Crystal  Symmetry  Case  Functional  Remark  Surface formation energy [J/m^2]
ordered Ge₀.₂₅Si₀.₇₅C  P6₃mc, no. 186  (202̄3) surface plane  r2SCAN+rVV10  may be polar  3.6
NaAgGaAlO₄  Pc, no. 7  (011) surface plane  DFT (r2SCAN)  may be polar  1.2
LiMgZnAlS₄  I4̄, no. 82  (102) surface plane  DFT (r2SCAN)  -  0.7
ZrAl₂Ge  I4/mmm, no. 139  (110) surface plane  DFT (r2SCAN)  -  1.3
Zn₂Be₃Te₅  Cmc2₁, no. 36  (170) surface plane  DFT (r2SCAN)  -  0.3
Na3YBr6  P21/c  (001) surface  DFT (r2SCAN)  -  0.2
CoGe₃As₆  P3̄1m, no. 162  (0001) surface plane, NSP calculation  DFT (r2SCAN)  -  0.1
TaMo₅N₉  Cm, no. 8  (601) surface plane  DFT (r2SCAN)  -  2.1
KNaTa2O6  Fm-3m  (100) surface  DFT (r2SCAN)  may be polar  1.3
LiAc₂NbO₆  P2₁/c, no. 14  (101̄) surface plane  DFT (r2SCAN)  -  0.9
Zr₂Co₅AlB₂  P4/mbm, no. 127  (111) surface plane  DFT (r2SCAN)  -  2.6
Sc3Ni2Ga9  Immm  (001) surface, no spin  DFT (r2SCAN)  -  1.2
Gd₃In₅  Cmcm, no. 63  (010) surface plane  DFT (r2SCAN)  -  1.0
K₂CuSbSe₄  I4̄, no. 82  (001) surface plane  DFT (r2SCAN)  -  0.3
sodium pyrosulfate  P1̄, no. 2  (100) surface plane  DFT (r2SCAN)  -  0.3
Li₄SrSi₂S₂  P3̄m1, no. 164  (011̄2) surface plane  DFT (r2SCAN)  may be polar  0.6
beta-K2SO4-type barium orthosilicate  -  (011) surface plane  DFT (r2SCAN)  -  0.8
Ni8In3GaTaTe8  P63/mmc  (10-10) surface, no spin  r2SCAN+rVV10  -  0.8
Ba2RhH6  I4/mmm  (211) surface  DFT (r2SCAN)  perhaps lowered by a distortion  0.5
ordered In₀.₅Ga₀.₅Te  R3m, no. 160  (022̄1) surface plane  r2SCAN+rVV10  may be polar  0.4
Ca2Pt2O7  Fd-3m  (331) surface  DFT (r2SCAN)  -  1.4
Ni₂Ge₂P  P2₁/m, no. 11  (100) surface plane, NSP calculation  DFT (r2SCAN)  -  0.9
Ba₂BeSb₂  Ibam, no. 72  (310) surface plane  r2SCAN+rVV10  -  0.6
In₂SnO₅  Cmcm, no. 63  (110) surface plane  DFT (r2SCAN)  -  0.8